## Si dangling bond (backed by one Ge, one O and one Si) with Sb in place of the Si near the interface of SiO2 on Si0.5Ge0.5(001) strained to Si, 0.7 Å into the Si0.5Ge0.5 from interface 2
HSE06 results
remark: one site in one model
total spin moment in charge state 0: 0.00 μB
nearest-neighbour distance of the Sb atom (Sb–O), q = 0: 1.981 Å
intrinsic atomic orbital (IAO) partial charge of Sb in charge state 0: 0.62 e

## α-GaN, defect pair of a vacancy on the Ga sublattice and Be at the Ga position, net spin 3 μB at charge -1 and 2 μB at charge -2, in a metastable form at charge -2
HISS results
remark: the spin is unsure; this method missed its lab check
(−1/−2) level relative to the valence band maximum: 2.19 eV
(−1/−2) level's depth below the conduction band minimum: 1.87 eV

## bare wurtzite ZnO(10-10), ordered monolayer of the thiol C11H25NS (R-SH → RS* + H*, R = 11-aminoundecyl, H* on a surface anion), 2.98 molecules per nm², 1 per cell
BEEF-vdW on rev-vdW-DF2 geometries results
remark: this kind of calculation missed its lab check; such changes were mostly too negative
ΔΦ (vacuum level shift, no band bending): -0.82 eV

## TS2 for NH3-assisted Si–N hydrolysis of Si(NH2)F2-N(SiH3)2 (Si3N4 cluster model) in water, 3 further explicit waters, etchant at 1 mol/L, associative path; at this point: 2 H transfers
B3LYP-D4/C-PCM results
distance between the central Si and the leaving N: 1.760 Å
modulus of the imaginary frequency ωi: 594 cm^-1

## OH-terminated amorphous InGaZnO4 (6.9 OH nm⁻²), Sn atom (in C4H12N2Sn; bonded to 2 N, and to 2 O of the surface) of the adsorbed product of the step O-H* + O-Sn(NMe2)3* → (O)2Sn(NMe2)2* + HNMe2 (earlier: Sn(NMe2)4 binds at O-H and loses NMe2 as HNMe2), coverage 0.86 per nm²
r²SCAN ΔSCF on r²SCAN+rVV10 geometries results
remark: not checked against measurements; one small patch, and a learned potential made the glass; the surface is metastable, as it has a lower form; the product may have lower forms
core-level shift ΔEB of Sn 3d5/2 referenced to Sn bonded to 4 N in isolated TDMASn molecules: -0.57 eV
initial-state part of the Sn 3d5/2 shift (relative to Sn bonded to 4 N in gaseous Sn(NMe2)4): 0.21 eV
final-state (screening) part of the Sn 3d5/2 shift (relative to Sn bonded to 4 N in gaseous Sn(NMe2)4): -0.78 eV

## CHCHCH on a C54 TiSi2(131) surface terminated by both Si and Ti atoms (indexed with a < b < c)
rev-vdW-DF2 results
remark: this method missed its lab check
E_form using CH4 gas and H2 gas as references: 2.37 eV

## SiCl2N(CH3)2(ads) → SiClN(CH3)2(ads) + Cl(ads) on CoSi2(110) with mixed Co/Si termination
rev-vdW-DF2 results
remark: this method missed its lab check
activation barrier relative to the adsorbed reactant: 0.32 eV

## fragmentation of surface-bound SiH(CH3)3 into surface-bound SiH(CH3)2 and CH3 on the (111) face of iridium initially covered by 7.8 CH3/nm², 1.03 nm² cell
rev-vdW-DF2 results
remark: this method missed its lab check on clean surfaces' barriers; only an estimate, as no saddle converged
activation barrier relative to the adsorbed reactant: 2.86 eV
ETS relative to the gas-phase reactant: 2.56 eV
ETS(covered) − ETS(clean), both relative to the gas phase: 2.01 eV

## gaseous MgCp(NHtBu), name: (tert-butylamido)(cyclopentadienyl)magnesium
ωB97M-V//ωB97X-D3(BJ) results
remark: the ion is at best metastable
Mg(3s) character of the attached electron's orbital at the anion's equilibrium geometry: 52 %
excess-electron orbital weight outside the occupied free-atom shells (relaxed anion): 38 %
RMS orbital radius of the additional electron in the relaxed negative ion: 3.1 Å

## amorphous In-Zn oxide (In:Zn = 1:3), In atom (bonded to 6 O; 3.16 Å from the defect) at interstitial H (charge -1; as H on metal; nearest metals Zn at 1.6 Å, In at 1.9 Å, Zn at 2.7 Å, Zn at 3.0 Å and Zn at 3.1 Å)
r2SCAN results
remark: not checked against measurements; a learned potential made the glass; usually not the lowest form at this charge; without the cell's charged background, about 0.2 eV higher per unit of positive charge; with the core hole its sign may differ
In 1s XPS binding energy shift (initial-state approximation) referenced to the mean of all In sites in the defect-free film: -0.07 eV
defect-induced initial-state shift in the In 1s binding energy of the same atom: -0.20 eV

## ordered Hf0.5Zr0.5O2 (Pc, monoclinic), defect pair of Si at the Hf position and Ga at the Hf position, polar orthorhombic phase, Hf and Zr in alternate (001) planes, charge 0, spin 1/2, about C1 symmetry, nucleus: Ga with 4 O at 1.89 to 1.96 Å, part of the defect, 2.89 Å from the atom with the most spin
HSE06 results
remark: a lower, rearranged state exists; the isotropic part lacks core polarization
A_iso(⁶⁹Ga): -6.66 MHz
⁶⁹Ga anisotropic hyperfine parameter b (A∥ = a + 2b): 0.43 MHz

## diamond cubic Si (Fd-3m), Sr on Si's site, charge +1, 1 unpaired electron, Sr relaxed off the site
PBEsol (partly with r²SCAN force constants) + T-matrix results
remark: not checked against measurements; leaves out scattering by the defect's spin or reorientation; rough, as its spin state depends on the k-points; rough, as an atom is too loosely held to be harmonic; rough, as it relaxed to another structure than r2SCAN's; that move may be an artifact of one k-point; sensitive to a small gap between the defect's levels
lowest resonance frequency of phonon scattering from scattering phase shifts, sharp and broad resonances alike: 0.77 THz

## thermal ALD of WSi2 on Si-terminated tetragonal WSi2(112) from WCl6, then SiH4, then H2, doses: 10 Pa for 2 s then 100 Pa for 10 s then 100 Pa for 10 s, with 5 s purges
a mean-field microkinetic model on r²SCAN+rVV10//rev-vdW-DF2 (worse than guessing on published processes) results
remark: this model missed its lab check; some by-products' volatility is assumed; saturation is unsure, as dense layers rebuild the surface; no growth of WSi2; that may be false, as this functional puts deposition too far uphill; the amount may depend on the film's assumed reach
net Si growth per cycle at 400 °C: 0.032 atoms/nm²
net W growth per cycle at 400 °C: 0.016 atoms/nm²

## an N vacancy near the interface of Al2SiO5 on GaN(0001), 0.8 Å into the GaN from interface 2, the N face, (000-1), of GaN against Al2SiO5, at a site bonded to 3 Ga + 1 Si
HSE06 results
remark: one site in one model; shallow levels aren't counted; includes a wider rearrangement of the stack
lowest-energy charge state with the Fermi level at the GaN valence band edge: 3 e
stable defect charge state at EF = EC of GaN: 1 e

## SiH3–GeH3 + H2O (aqueous Si–Ge cleavage assisted by NH3, SiGe cluster model), 3 further explicit waters, etchant at 1 mol/L, an alternative to the lowest path found, associative path
ωB97M-V/SMD//B3LYP-D4 results
remark: this method missed its lab check; ωB97M-V's barriers for Ge and SiGe are far above those from measured etch rates
ΔG‡ at 25 °C (maximum rise in G from the reactants or any prior minimum): 80.2 kJ/mol

## RhAl (Pm-3m), randomly placed Ni atoms on Rh sites, 11.8 per 100 lattice sites, or 24% of the Rh sites
PBEsol results
typical spacing from one nickel atom to the closest other nickel atom: 3.01 Å
typical nearest-neighbor distance from Ni to Rh: 2.92 Å
typical nearest-neighbor distance from Ni to Al: 2.51 Å
typical spacing from one rhodium atom to the closest other rhodium atom: 2.94 Å
typical nearest-neighbor distance from Rh to Al: 2.55 Å
typical spacing from one aluminum atom to the closest other aluminum atom: 2.90 Å